At the r²SCAN level, HfTaP (space group Pnma, no. 62) shows a C11 of 331 GPa, a C12 of 167 GPa, a C13 of 88.5 GPa, a C22 of 302 GPa, a C23 of 136 GPa and a C33 of 350 GPa.

At the r²SCAN level, BaMg2Ga4Al (space group R-3m) (remark: elastically unstable) shows a C11 of 56.4 GPa, a C12 of 52.6 GPa, a C13 of 20.0 GPa, a C33 of 88.8 GPa, a C44 of 29.0 GPa and a C14 of -19.1 GPa.

According to r²SCAN, TiNi4Ga3 (space group P4/mmm, no. 123) has a C11 of 291 GPa, a C12 of 83.8 GPa, a C13 of 161 GPa, a C33 of 215 GPa, a C44 of 103 GPa and a C66 of 32.1 GPa.

At the r2SCAN+U level, BiMgMn2O6 (space group R3, no. 146) shows a C15 of -7.8 GPa.

At the r²SCAN level, Bi2CuPtO6 (space group P21/c, no. 14) shows a C46 of 1.6 GPa.

According to r²SCAN, Y2Pd2O5 (space group P42/m, no. 84) has a C16 of 43.0 GPa.

At the r2SCAN+rVV10 level, Na8UO6 (space group R-3) shows a C15 of 0.4 GPa.

According to r²SCAN, Ca2ScTaO6 (space group P21/c, no. 14) has a C44 of 106 GPa, a C55 of 91.9 GPa, a C66 of 101 GPa, a C15 of -1.3 GPa, a C25 of 3.6 GPa and a C35 of -6.7 GPa.

According to r²SCAN, LaRhGa2 (space group Cmmm, no. 65) has a C11 of 152 GPa, a C12 of 54.9 GPa, a C13 of 75.5 GPa, a C22 of 194 GPa, a C23 of 73.3 GPa and a C33 of 120 GPa.

At the r²SCAN level, YMgRh4 (space group F-43m, no. 216) shows a C11 of 231 GPa, a C12 of 135 GPa and a C44 of 81.6 GPa.

At the r²SCAN level, chalcopyrite GaAlAs2 (space group I-42d) shows a C11 of 117 GPa, a C12 of 52.9 GPa, a C13 of 52.9 GPa, a C33 of 117 GPa, a C44 of 59.1 GPa and a C66 of 58.9 GPa.

According to r²SCAN, TmMoO4F (space group P21/c, no. 14) has a C11 of 165 GPa, a C12 of 70.7 GPa, a C13 of 67.1 GPa, a C22 of 156 GPa, a C23 of 66.5 GPa and a C33 of 170 GPa.

At the r2SCAN+rVV10 level, Ba2InAlSe5 (space group Cmc21, no. 36) shows a C11 of 88.7 GPa, a C12 of 36.6 GPa, a C13 of 28.5 GPa, a C22 of 41.2 GPa, a C23 of 36.2 GPa and a C33 of 61.8 GPa.

According to r²SCAN, SnO2 (space group I4/m, no. 87) has a C11 of 118 GPa, a C12 of 102 GPa, a C13 of 70.3 GPa, a C33 of 310 GPa, a C44 of 63.2 GPa and a C66 of 29.3 GPa.

According to r2SCAN+rVV10, C30H30Er2N2O16 (space group P-1, no. 2) has a C45 of -7.2 GPa, a C46 of 7.2 GPa and a C56 of 0.7 GPa.

At the r2SCAN+rVV10 level, Y2SnTe (space group R-3m) shows a C11 of 99.5 GPa, a C12 of 32.5 GPa, a C13 of 41.8 GPa, a C33 of 91.4 GPa, a C44 of 49.7 GPa and a C14 of 17.7 GPa.